Simulation summary

bilayer of a-HfO₂ on top of a-SiO₂, O atom (bonded to 1 Si at 1.64 Å and 2 Hf at 2.19 to 2.22 Å; 4.5 Å from the defect's centre; 0.9 Å into the amorphous HfO2 from the interface) at an O vacancy (charge 0; 3.1 Å into the amorphous SiO2 from the interface) in a stack
functional: PBEsol ΔSCF on HSE06 geometries
remark: atoms' shifts narrowly missed their lab check; one small model of the interface
core-level O 1s binding-energy shift (relative to the same atom without the defect): -0.03 eV
initial-state part of the O 1s shift (relative to the same atom without the defect): 0.00 eV
final-state (screening) part of the O 1s shift (relative to the same atom without the defect): -0.03 eV

amorphous InGaZnO₄ with a low mass density of 4.75 g cm⁻³, H atom (neighbours In at 1.82 Å (which has 4 O), In at 2.11 Å (5 O); nearest O at 2.71 and 2.85 Å) at an O vacancy holding one H (charge +1; as H on metal; the missing O was bonded to 2 In and 1 Zn; nearest metals In at 1.7 Å, In at 2.4 Å, Ga at 3.1 Å, Zn at 3.3 Å and In at 3.6 Å)
functional: HSE06 on r2SCAN geometries
remark: such values missed their lab check, which had only other elements; a learned potential made the glass
quadrupole coupling C_Q of ²H: 0.039 MHz
field-gradient asymmetry η: 0.63

alpha-quartz silica [P3₂21], substitutional Pd impurity at the Si site (Pd_{Si}), net spin 0 μB at charge -2 and 1 μB at charge -3
functional: HISS
remark: a lower electronic state was found; an unsure charge correction; one vibration describes it poorly; a lower state was found; such barriers missed their lab check, and real ones can be far lower
classical capture barrier from the configuration-coordinate curves (electron capture at charge -2): 0.50 eV
Marcus capture barrier (electron capture at charge -2): 0.28 eV

silver [Fm-3m], [001]-oriented step edge on the (110) face, unreconstructed, one layer high, from the vicinal (650) surface with terraces 15.8 Å wide
functional: PBEsol
lowering of the step energy by relaxation (per period): 25 meV
number of missing neighbours per period (within 3.44 Å, beyond the terraces'): 1
step period: 4.06 Å
step height: 1.43 Å

LiIrIn₂ [Fm-3m]
functional: RPBE
remark: not checked against measurements
electron-phonon coupling constant λ: 0.420
transport electron-phonon coupling constant λ_tr: 0.408
logarithmic average phonon energy ω_log: 9.15 meV

Ti(NH₃)F₂* → Ti(NH₃)F* + F* on N/Ti-terminated TiN(100)
functional: r2SCAN+rVV10//rev-vdW-DF2
remark: this method puts whole depositions too far uphill
reaction energy (each species adsorbed separately): 1.43 eV

the gas-phase dissociative electron attachment e⁻ + MgCl(OiPr) → Mg(OiPr)⁻ + Cl
functional: ωB97M-V//ωB97X-D3(BJ)
remark: not checked against measurements
thermochemical threshold energy at 0 K: 3.57 eV

a shorted capacitor of wurtzite Al0.67Sc0.33N (0001) between Al(111) electrodes, 8 cation planes thick, ordered alloy with zigzag chains of the rarer cation, fcc Al strained to fit the film, abrupt single-domain model, with 2/3 N added for each outermost cation at its top interface, polarized toward the top interface
functional: PBEsol on r2SCAN+rVV10 geometries
remark: not checked against measurements; an electrode reconstructed; an electrode reconstructed in the reference capacitor; includes any change in the interface's reconstruction
energy change from the stoichiometric interface (relative to N2 at 0 K, uncorrected): -2.41 eV per N added

tetragonal polymorph of ZrO₂ (P42/nmc) with 3.12% of its cation sites taken by Gd and 3.12% by Ta, stress-free, one quasi-random Zr30GdTaO64 cell
functional: r2SCAN
remark: the same calculation in r2SCAN+rVV10 missed its lab check
energy relative to the polar Pca21 phase: 26.7 meV per formula unit

reaction Ru(C6H6)* + O* → Ru(cyclo[CCHCHCHCHCH])* + OH* on Ru(10-11)
functional: harmonic transition-state theory on RPBE//rev-vdW-DF2
log10 of the forward rate constant in s⁻¹ (200 °C, per site at unit coverages): -0.9
log10 of the forward rate constant in s⁻¹ (300 °C, per site at unit coverages): 1.7
log10 of the forward rate constant in s⁻¹ (400 °C, per site at unit coverages): 3.5
log10 of the backward rate constant in s⁻¹ (300 °C, per site at unit coverages): 4.0

zinc-blende Ge₀.₅Si₀.₅ [F-43m], substitutional Cr impurity at the Si site (Cr_{Si}), ordered model, neutral, 2 unpaired electrons
functional: HSE06 (partly with r2SCAN force constants) + T-matrix and Boltzmann transport
remark: the same calculation in r2SCAN missed its lab check; leaves out scattering by the defect's spin or reorientation; from a small supercell, whose images affect the defect strongly; the real, disordered material conducts heat much less well
threshold defect concentration (lowering the lattice thermal conductivity at 300 K by 10%): 1.6e+18 cm⁻³
threshold defect concentration (lowering the lattice thermal conductivity at 300 K by 50%): 3.7e+19 cm⁻³

an adlayer of CH3O on Ir(111), 1.03 nm² cell
functional: optB88-vdW//rev-vdW-DF2
mean formation energy per adsorbate (1.0 per nm², against CH4(g), H2O(g) and H2(g)): 1.07 eV
mean formation energy per adsorbate (2.9 per nm², against CH4(g), H2O(g) and H2(g)): 1.03 eV
mean formation energy per adsorbate (4.8 per nm², against CH4(g), H2O(g) and H2(g)): 1.03 eV
mean formation energy per adsorbate (5.8 per nm², against CH4(g), H2O(g) and H2(g)): 1.03 eV
mean formation energy per adsorbate (6.8 per nm², against CH4(g), H2O(g) and H2(g)): 1.02 eV
mean formation energy per adsorbate (7.8 per nm², against CH4(g), H2O(g) and H2(g)): 1.08 eV